Calculated properties

Q: What does PBEsol give for a lead dopant on a silicon site (PbSi) (site 1 of 3) in Ba2 Mg1 Si4 Zn3 (space group P-4m2, tetragonal) (25% Pb doping)?
A: The N(E) within ~0.4 eV of EF is 0.210 states/eV per atom.

Q: What does AM05 give for an antimony dopant on a magnesium site (SbMg) (site 1 of 2) in Mg2 Mn1 O6 Pb1 (space group R3, rhombohedral) (1 out of 8) (remark: doubtful: the moment doesn't fit the electron count, so bands are partly filled on this k-mesh)?
A: The net spin magnetic moment per cell is 11.11 μ_B and the maximum local spin moment is 2.554 μ_B.

Task: estimate the r2SCAN-L result for neutral antisite zinc on the mercury sublattice (ZnHg) (next to 3 Se and 1 Te) in Hg1 Se1 Te1 Zn1 (space group R3m, rhombohedral) (32-atom supercell, elemental reference states) (remark: doubtful: it includes the strain energy of another functional's geometry).
Answer: formation enthalpy -1.07 eV

Q: What does PBEsol give for neutral antisite silver on the nickel sublattice (AgNi) in Ag1 Al3 Ni1 (space group P3m1, trigonal) (45-site supercell)?
A: The N(E) within ~0.4 eV of EF is 0.227 states/eV per atom.